DFT results

Within PBEsol, Ge3In4P4Si (Cm) is found to have a bulk modulus of 67 GPa. SrCaMgTeO6 (Cm) was studied in PBEsol, where its bulk modulus equals 130 GPa. CdMg2Ru (Imm2) was studied in PBEsol, where its bulk modulus equals 89 GPa. Zn4S2SeTe (C2/m) was studied in PET-OMat-S (machine-learned potential), where its bulk modulus equals 58 GPa. Within PET-MAD-S 1.6 (machine-learned potential), AlGeP (P3m1) is found to have a bulk modulus of 75 GPa. FPdSe2 (C2221) was studied in PBEsol, where its bulk modulus equals 75 GPa. Within PET-MAD-S 1.6 (machine-learned potential), PtSc3Si2Y3 (P-62m) is found to have a bulk modulus of 78 GPa. Ga2InN6Sc3 (Pmmm) was studied in PET-MAD-S 1.6 (machine-learned potential), where its bulk modulus equals 204 GPa. HfNbO6Y (P-31c) was studied in vdW-DF3-opt1, where its bulk modulus equals 159 GPa. Ag2LaSb2Sr (P-3m1) was studied in SevenNet-l3i5 (machine-learned potential), where its bulk modulus equals 50 GPa. Br7ClMo2O2 (P1) was studied in HSE06+D3(BJ), where its bulk modulus equals 15 GPa. TaNbInC (P-3m1) was studied in MACE-MPA-0 (machine-learned potential), where its bulk modulus equals 168 GPa. Within PBEsol, PdPtY2 (Fm-3m) is found to have a bulk modulus of 112 GPa. AlBTe4Zn (I-4) was studied in LDA, where its bulk modulus equals 45 GPa. Zr5Li (P4/mmm) was studied in PBEsol, where its bulk modulus equals 59 GPa. Within PET-OMat-S (machine-learned potential), Sr2Bi3 (Immm) is found to have a bulk modulus of 34 GPa. Bi3Ga7P2Sb2 (R3m) was studied in PET-MAD-S 1.6 (machine-learned potential), where its bulk modulus equals 50 GPa. AgPdTi6 (Pm-3) was studied in EAM (force field), where its bulk modulus equals 104 GPa. Within MACE-MPA-0 (machine-learned potential), NaLaScNbO6 (R3) is found to have a bulk modulus of 86 GPa. Within HSE06, LaPb2PdSi (I4mm) is found to have a bulk modulus of 74 GPa. AsBa3Be3H3P2 (R3) was studied in PBEsol, where its bulk modulus equals 62 GPa. Within PBEsol, CaCuIrZn (R3m) is found to have a bulk modulus of 70 GPa. Within PBEsol, AgSe4SiTl (I-4) is found to have a bulk modulus of 33 GPa. Within PBEsol, Al3Cd5 (P4/mmm) is found to have a bulk modulus of 68 GPa. Within PET-OMAD-S (machine-learned potential), Ca5MgTe6 (P31m) (remark: doubtful) is found to have a bulk modulus of 31 GPa. Within PET-OMAD-S (machine-learned potential), AlGaPdRu (Pmmm) is found to have a bulk modulus of 184 GPa. Within PBEsol, As2In3P (Pmm2) is found to have a bulk modulus of 59 GPa. Within PBEsol, ordered Ta0.5Nb0.5N (Pmc21) is found to have a bulk modulus of 221 GPa. BrCl3Hf2S4 (P1) was studied in rVV10, where its bulk modulus equals 27 GPa. MgIrCu2 (P4/mmm) was studied in PET-OMat-S (machine-learned potential), where its bulk modulus equals 140 GPa. Within PET-OMat-S (machine-learned potential), Na2SSnTe3Zn (Cm) is found to have a bulk modulus of 25 GPa. Within PBEsol, BCuHgS4Zn (I-4) is found to have a bulk modulus of 92 GPa.